Computed values

Task: estimate the r²SCAN result for Y4Sn3 in I-43d.
Answer: formation energy -0.89 eV/atom

Q: What does r²SCAN give for Cu<sub>3</sub>Si<sub>5</sub>Sr<sub>2</sub> in Ibam?
A: The formation energy is -0.32 eV/atom.

Task: estimate the r²SCAN result for Ni<sub>5</sub>TaZn<sub>4</sub> in P4/mmm.
Answer: formation energy -0.24 eV/atom

Task: estimate the r²SCAN result for Mg<sub>6</sub>Pd<sub>5</sub>Sn in Immm.
Answer: formation energy -0.61 eV/atom